{"compound": "Sc2Rh5Ge", "space_group": "Pbam", "method": "r2SCAN", "remark": "metallic, and in good metals electrons carry most of the heat", "Pugh's ratio B/G": 2.30, "longitudinal wave velocity [km/s]": 5.68, "sound velocity v_T (shear mode) [km/s]": 2.98, "v_m [km/s]": 3.33, "Θ_D [K]": 404, "glass limit of κ_lat [W/m·K]": 1.1}
{"compound": "La3NiAl3Si2", "space_group": "P-62m", "method": "r2SCAN", "remark": "metallic, and in good metals electrons carry most of the heat", "Pugh's ratio B/G": 2.06, "longitudinal wave velocity [km/s]": 4.91, "sound velocity v_T (shear mode) [km/s]": 2.66, "v_m [km/s]": 2.97, "Θ_D [K]": 317, "glass limit of κ_lat [W/m·K]": 0.73}
{"compound": "NbMnSi", "space_group": "P-62m", "method": "r2SCAN", "remark": "metallic, and in good metals electrons carry most of the heat", "Pugh's ratio B/G": 1.44, "longitudinal wave velocity [km/s]": 6.69, "sound velocity v_T (shear mode) [km/s]": 4.02, "v_m [km/s]": 4.44, "Θ_D [K]": 544, "glass limit of κ_lat [W/m·K]": 1.4}
{"compound": "C7H5KO5S", "space_group": "P-1", "method": "r2SCAN+rVV10", "Pugh's ratio B/G": 2.54, "longitudinal wave velocity [km/s]": 4.14, "sound velocity v_T (shear mode) [km/s]": 2.10, "v_m [km/s]": 2.36, "Θ_D [K]": 316, "glass limit of κ_lat [W/m·K]": 0.94}
{"compound": "TaNiZn", "space_group": "P-62m", "method": "r2SCAN", "remark": "metallic, and in good metals electrons carry most of the heat", "Pugh's ratio B/G": 2.28, "longitudinal wave velocity [km/s]": 5.01, "sound velocity v_T (shear mode) [km/s]": 2.64, "v_m [km/s]": 2.95, "Θ_D [K]": 367, "glass limit of κ_lat [W/m·K]": 1.0}
{"compound": "HfSb", "space_group": "Cmcm", "method": "r2SCAN", "remark": "metallic, and in good metals electrons carry most of the heat", "Pugh's ratio B/G": 1.65, "longitudinal wave velocity [km/s]": 4.17, "sound velocity v_T (shear mode) [km/s]": 2.42, "v_m [km/s]": 2.68, "Θ_D [K]": 281, "glass limit of κ_lat [W/m·K]": 0.62}
{"compound": "1T-ZrS2", "space_group": "P-3m1", "method": "r2SCAN+rVV10", "Pugh's ratio B/G": 1.48, "longitudinal wave velocity [km/s]": 4.37, "sound velocity v_T (shear mode) [km/s]": 2.61, "v_m [km/s]": 2.88, "Θ_D [K]": 303, "glass limit of κ_lat [W/m·K]": 0.66}
{"compound": "MnV(PO4)2", "space_group": "P2_1/m", "method": "r2SCAN+U", "Pugh's ratio B/G": 1.25, "longitudinal wave velocity [km/s]": 5.61, "sound velocity v_T (shear mode) [km/s]": 3.49, "v_m [km/s]": 3.85, "Θ_D [K]": 503, "glass limit of κ_lat [W/m·K]": 1.3}
{"compound": "ordered ZnSnSb0.5As1.5", "space_group": "C2", "method": "r2SCAN+rVV10", "Pugh's ratio B/G": 1.83, "longitudinal wave velocity [km/s]": 4.31, "sound velocity v_T (shear mode) [km/s]": 2.42, "v_m [km/s]": 2.70, "Θ_D [K]": 269, "glass limit of κ_lat [W/m·K]": 0.57}
{"compound": "ordered Sr0.75Ca0.25F2", "space_group": "I4/mmm", "method": "r2SCAN", "Pugh's ratio B/G": 2.11, "longitudinal wave velocity [km/s]": 5.58, "sound velocity v_T (shear mode) [km/s]": 3.01, "v_m [km/s]": 3.35, "Θ_D [K]": 401, "glass limit of κ_lat [W/m·K]": 1.0}
{"compound": "Ba2SrB18", "space_group": "P4/mmm", "method": "r2SCAN", "Pugh's ratio B/G": 1.14, "longitudinal wave velocity [km/s]": 9.00, "sound velocity v_T (shear mode) [km/s]": 5.72, "v_m [km/s]": 6.29, "Θ_D [K]": 844, "glass limit of κ_lat [W/m·K]": 2.3}
{"compound": "Ca5As8", "space_group": "C2/m", "method": "r2SCAN+rVV10", "Pugh's ratio B/G": 1.44, "longitudinal wave velocity [km/s]": 4.88, "sound velocity v_T (shear mode) [km/s]": 2.93, "v_m [km/s]": 3.24, "Θ_D [K]": 330, "glass limit of κ_lat [W/m·K]": 0.70}
{"compound": "LiAgIn2Se4", "space_group": "I-4", "method": "r2SCAN+rVV10", "Pugh's ratio B/G": 3.17, "longitudinal wave velocity [km/s]": 3.45, "sound velocity v_T (shear mode) [km/s]": 1.63, "v_m [km/s]": 1.83, "Θ_D [K]": 182, "glass limit of κ_lat [W/m·K]": 0.42}
{"compound": "YPd2Sn2", "space_group": "P4/nmm", "method": "r2SCAN", "remark": "metallic, and in good metals electrons carry most of the heat", "Pugh's ratio B/G": 5.03, "longitudinal wave velocity [km/s]": 3.98, "sound velocity v_T (shear mode) [km/s]": 1.58, "v_m [km/s]": 1.79, "Θ_D [K]": 191, "glass limit of κ_lat [W/m·K]": 0.51}
{"compound": "TiWN2", "space_group": "P4/mmm", "method": "r2SCAN", "remark": "metallic, and in good metals electrons carry most of the heat", "Pugh's ratio B/G": 2.67, "longitudinal wave velocity [km/s]": 6.83, "sound velocity v_T (shear mode) [km/s]": 3.41, "v_m [km/s]": 3.83, "Θ_D [K]": 532, "glass limit of κ_lat [W/m·K]": 1.7}
{"compound": "Ag5In", "space_group": "C2/m", "method": "r2SCAN", "remark": "metallic, and in good metals electrons carry most of the heat", "Pugh's ratio B/G": 3.81, "longitudinal wave velocity [km/s]": 3.61, "sound velocity v_T (shear mode) [km/s]": 1.59, "v_m [km/s]": 1.79, "Θ_D [K]": 204, "glass limit of κ_lat [W/m·K]": 0.55}
{"compound": "Zr3TiIn", "space_group": "Cmcm", "method": "r2SCAN", "remark": "metallic, and in good metals electrons carry most of the heat", "Pugh's ratio B/G": 2.40, "longitudinal wave velocity [km/s]": 4.81, "sound velocity v_T (shear mode) [km/s]": 2.49, "v_m [km/s]": 2.79, "Θ_D [K]": 298, "glass limit of κ_lat [W/m·K]": 0.70}
{"compound": "MgZn3Sb3", "space_group": "R-3", "method": "r2SCAN", "remark": "metallic, and in good metals electrons carry most of the heat", "Pugh's ratio B/G": 2.58, "longitudinal wave velocity [km/s]": 3.32, "sound velocity v_T (shear mode) [km/s]": 1.68, "v_m [km/s]": 1.88, "Θ_D [K]": 194, "glass limit of κ_lat [W/m·K]": 0.44}
{"compound": "Ba3Y4O9", "space_group": "R32", "method": "r2SCAN", "Pugh's ratio B/G": 2.18, "longitudinal wave velocity [km/s]": 5.65, "sound velocity v_T (shear mode) [km/s]": 3.02, "v_m [km/s]": 3.37, "Θ_D [K]": 390, "glass limit of κ_lat [W/m·K]": 0.98}
{"compound": "InGa3Te4", "space_group": "P63mc", "method": "r2SCAN+rVV10", "Pugh's ratio B/G": 1.58, "longitudinal wave velocity [km/s]": 2.91, "sound velocity v_T (shear mode) [km/s]": 1.71, "v_m [km/s]": 1.89, "Θ_D [K]": 178, "glass limit of κ_lat [W/m·K]": 0.35}
{"compound": "K3BeF5", "space_group": "I4/mcm", "method": "r2SCAN", "Pugh's ratio B/G": 1.78, "longitudinal wave velocity [km/s]": 4.83, "sound velocity v_T (shear mode) [km/s]": 2.74, "v_m [km/s]": 3.04, "Θ_D [K]": 368, "glass limit of κ_lat [W/m·K]": 0.94}
{"compound": "ordered TiPtGe0.5Si0.5", "space_group": "Pm", "method": "r2SCAN", "Pugh's ratio B/G": 2.40, "longitudinal wave velocity [km/s]": 5.34, "sound velocity v_T (shear mode) [km/s]": 2.76, "v_m [km/s]": 3.09, "Θ_D [K]": 357, "glass limit of κ_lat [W/m·K]": 0.91}
{"compound": "MnPS4", "space_group": "C2/m", "method": "r2SCAN+rVV10", "remark": "metallic, and in good metals electrons carry most of the heat", "Pugh's ratio B/G": 1.34, "longitudinal wave velocity [km/s]": 5.18, "sound velocity v_T (shear mode) [km/s]": 3.17, "v_m [km/s]": 3.50, "Θ_D [K]": 398, "glass limit of κ_lat [W/m·K]": 0.94}
{"compound": "K8Na3Tl13", "space_group": "R-3m", "method": "r2SCAN", "remark": "metallic, and in good metals electrons carry most of the heat", "Pugh's ratio B/G": 1.64, "longitudinal wave velocity [km/s]": 2.23, "sound velocity v_T (shear mode) [km/s]": 1.29, "v_m [km/s]": 1.43, "Θ_D [K]": 131, "glass limit of κ_lat [W/m·K]": 0.25}
{"compound": "ordered Sn0.5Si0.5F3", "space_group": "C2/c", "method": "r2SCAN", "Pugh's ratio B/G": 1.35, "longitudinal wave velocity [km/s]": 3.60, "sound velocity v_T (shear mode) [km/s]": 2.20, "v_m [km/s]": 2.43, "Θ_D [K]": 309, "glass limit of κ_lat [W/m·K]": 0.82}
{"compound": "antiperovskite Ba3SnO", "method": "r2SCAN+rVV10", "Pugh's ratio B/G": 1.46, "longitudinal wave velocity [km/s]": 3.79, "sound velocity v_T (shear mode) [km/s]": 2.27, "v_m [km/s]": 2.51, "Θ_D [K]": 235, "glass limit of κ_lat [W/m·K]": 0.46}
{"compound": "Sr2Cu3O4Br2", "space_group": "I4/mmm", "method": "r2SCAN", "Pugh's ratio B/G": 2.06, "longitudinal wave velocity [km/s]": 4.61, "sound velocity v_T (shear mode) [km/s]": 2.50, "v_m [km/s]": 2.79, "Θ_D [K]": 315, "glass limit of κ_lat [W/m·K]": 0.77}
{"compound": "Ba2Cd2As3", "space_group": "C2/m", "method": "r2SCAN+rVV10", "Pugh's ratio B/G": 1.60, "longitudinal wave velocity [km/s]": 3.84, "sound velocity v_T (shear mode) [km/s]": 2.24, "v_m [km/s]": 2.48, "Θ_D [K]": 242, "glass limit of κ_lat [W/m·K]": 0.49}
{"compound": "Ti2MnIr2PdAl2", "space_group": "P-4m2", "method": "r2SCAN", "remark": "metallic, and in good metals electrons carry most of the heat", "Pugh's ratio B/G": 2.19, "longitudinal wave velocity [km/s]": 5.82, "sound velocity v_T (shear mode) [km/s]": 3.10, "v_m [km/s]": 3.46, "Θ_D [K]": 429, "glass limit of κ_lat [W/m·K]": 1.2}
{"compound": "Sr2CaPd4Ge3", "space_group": "P-4m2", "method": "r2SCAN", "remark": "metallic, and in good metals electrons carry most of the heat", "Pugh's ratio B/G": 2.98, "longitudinal wave velocity [km/s]": 4.07, "sound velocity v_T (shear mode) [km/s]": 1.96, "v_m [km/s]": 2.20, "Θ_D [K]": 237, "glass limit of κ_lat [W/m·K]": 0.58}
{"compound": "ZnIn2SeS3", "space_group": "P2/m", "method": "r2SCAN+rVV10", "Pugh's ratio B/G": 2.17, "longitudinal wave velocity [km/s]": 3.92, "sound velocity v_T (shear mode) [km/s]": 2.09, "v_m [km/s]": 2.34, "Θ_D [K]": 242, "glass limit of κ_lat [W/m·K]": 0.55}
{"compound": "Sc5TaC4", "space_group": "C2/m", "method": "r2SCAN", "remark": "metallic, and in good metals electrons carry most of the heat", "Pugh's ratio B/G": 1.33, "longitudinal wave velocity [km/s]": 7.22, "sound velocity v_T (shear mode) [km/s]": 4.42, "v_m [km/s]": 4.88, "Θ_D [K]": 592, "glass limit of κ_lat [W/m·K]": 1.5}